Calculations on a (010)-oriented surface of N2 Sc1 Y1 (C2/m) (slab thickness = 9.9 Å) with DFT (PBEsol) yield a surface formation energy of 2.31 J m⁻².
Calculations on a (100)-oriented surface of Ge2 La2 N1 Sc2 (I4/mmm) (slab thickness = 10.9 Å) with r2SCAN meta-GGA yield a surface formation energy of 1.37 J m⁻².
Calculations on a (101)-oriented surface of Bi2 Ni1 Zr4 (I4/mcm) (slab thickness = 9.2 Å) with MACE-MPA-0 (machine-learned potential) yield a surface formation energy of 1.26 J m⁻².
With EAM (force field), we obtain for a (11-20)-oriented surface of Ag2 Co1 Cu1 (R3m) (slab thickness = 5.4 Å) a surface formation energy of 1.28 J m⁻².
With HSE06 hybrid DFT, we obtain for a (100)-oriented surface of Ca1 Ga4 (I4/mmm) (slab thickness = 10.8 Å) (remark: doubtful: it includes the strain energy of another functional's geometry) a surface formation energy of 0.68 J m⁻².
Calculations on a (010)-oriented surface of Ca2 Cu2 Si1 (C2/c) (slab thickness = 11.0 Å) with vdW-DF2 (remark: doubtful: it includes the strain energy of another functional's geometry) yield a surface formation energy of 0.81 J m⁻².
With r2SCAN meta-GGA, we obtain for the (11-20) surface of HfNbWC3 (P3m1) (4.7 Å film) a surface formation energy of 3.26 J m⁻².
With DFT-LDA, we obtain for a (010)-oriented surface of Al1 In2 N1 P2 (Imm2) (slab thickness = 5.9 Å) (remark: doubtful: it includes the strain energy of another functional's geometry) a surface formation energy of 1.07 J m⁻².
With HSE06 hybrid DFT, we obtain for a (11-20)-oriented surface of Pt1 U1 (R-3m) (slab thickness = 5.7 Å) (remark: doubtful: it includes the strain energy of another functional's geometry) a surface formation energy of 1.19 J m⁻².
Calculations on a (100)-oriented surface of Mg1 Pb1 Se2 (C2/m) (slab thickness = 4.0 Å) with WC (remark: doubtful: it includes the strain energy of another functional's geometry) yield a surface formation energy of 0.44 J m⁻².
With DFT (PBEsol), we obtain for the (101) surface of Ti5NiGa4 (P4/mmm) (11.0 Å film) a surface formation energy of 2.21 J m⁻².
Calculations on the (101) surface of Ti3MoCo2 (P4/mmm) (8.6 Å film) with MACE-MPA-0 (machine-learned potential) yield a surface formation energy of 2.48 J m⁻².
Calculations on a (110)-oriented surface of LuNbO4 (lutetium orthoniobate) (C2/m) (slab thickness = 11.3 Å) with r2SCAN meta-GGA yield a surface formation energy of 0.70 J m⁻².
With PBEsol+D3, we obtain for a (010)-oriented surface of Cu1 Hg2 In1 Se4 (Cm) (slab thickness = 4.2 Å) (remark: doubtful: it includes the strain energy of another functional's geometry) a surface formation energy of 0.47 J m⁻².
With r²SCAN+D3(BJ)-ATM, we obtain for a (111)-oriented surface of P1 Pd2 (Fm-3m) (slab thickness = 19.6 Å) a surface formation energy of 1.05 J m⁻².
Calculations on a (110)-oriented surface of Ir3 Se2 Te4 (C2/m) (slab thickness = 11.6 Å) with DFT-LDA (remark: doubtful: it includes the strain energy of another functional's geometry) yield a surface formation energy of 1.48 J m⁻².
With r²SCAN+SOC, we obtain for the (111) surface of Ba6Sr2Pd (Fm-3m) (21.6 Å film) a surface formation energy of 0.28 J m⁻².
With vdW-DF-cx, we obtain for the (010) surface of FeCoPt2 (Cm) (5.4 Å film) (remark: doubtful: it includes the strain energy of another functional's geometry) a surface formation energy of 2.70 J m⁻².
Calculations on a (10-10)-oriented surface of Ca3 Mg4 (P6_3/m) (slab thickness = 8.1 Å) with DFT (PBEsol) yield a surface formation energy of 0.64 J m⁻².
Calculations on a (100)-oriented surface of Au1 Br4 Cl2 Cu1 Rb2 (I4/mmm) (slab thickness = 7.4 Å) with r²SCAN+SOC (remark: doubtful: it includes the strain energy of another functional's geometry) yield a surface formation energy of 0.14 J m⁻².
Calculations on the (010) surface of Ca2NiWO6 (P21/c) (8.3 Å film) with r2SCAN meta-GGA yield a surface formation energy of 1.48 J m⁻².
Calculations on a (010)-oriented surface of ordered La2Br2.5Cl0.5 (C2/m) (slab thickness = 8.0 Å) with DFT (PBEsol) yield a surface formation energy of 0.55 J m⁻².
Calculations on a (110)-oriented surface of Be1 Te2 Zn1 (I-42d) (slab thickness = 4.1 Å) with DFT (PBEsol) yield a surface formation energy of 0.34 J m⁻².
Calculations on a (101)-oriented surface of Al4 La1 Y5 (P4/mmm) (slab thickness = 10.5 Å) with MACE-MPA-0 (machine-learned potential) yield a surface formation energy of 1.10 J m⁻².
Calculations on a (100)-oriented surface of Ba4 Ca5 Sr4 (I4/m) (slab thickness = 7.4 Å) with r²SCAN+D3(BJ) (remark: doubtful: it includes the strain energy of another functional's geometry) yield a surface formation energy of 0.42 J m⁻².
With r²SCAN+rVV10, we obtain for the (001) surface of Sc6Rh5Ge (Immm) (13.7 Å film) a surface formation energy of 1.86 J m⁻².
Calculations on a (001)-oriented surface of Cu1 Pd3 Zn1 (Cmcm) (slab thickness = 4.0 Å) with HSE06 hybrid DFT (remark: doubtful: it includes the strain energy of another functional's geometry) yield a surface formation energy of 1.45 J m⁻².
Calculations on a (001)-oriented surface of Cl2 Hf1 Te2 (C2/m) (slab thickness = 12.9 Å) with DFT (PBEsol) yield a surface formation energy of 0.05 J m⁻².
With MACE-MPA-0 (machine-learned potential), we obtain for the (11-20) surface of TbB2 (P6/mmm) (8.0 Å film) a surface formation energy of 1.76 J m⁻².
Calculations on a (100)-oriented surface of As2 Ni1 Rb2 (Cmcm) (slab thickness = 6.8 Å) with PET-MAD-S 1.6 (machine-learned potential) yield a surface formation energy of 0.26 J m⁻².
With r2SCAN meta-GGA, we obtain for the (100) surface of CaAl2Te4 (P4/nbm) (4.0 Å film) a surface formation energy of 0.20 J m⁻².
With PET-OMAD-S (machine-learned potential), we obtain for a (010)-oriented surface of Al2 As4 In3 Sb1 (Imm2) (slab thickness = 8.5 Å) a surface formation energy of 0.57 J m⁻².